Calculated properties

| Formula | Symmetry | Case | Theory | Surface energy [J/m²] |
|---|---|---|---|---|
| CaAgAsO₄(100) slab | I4̄ | 8.4 Å thin film | PBEsol | 0.48 |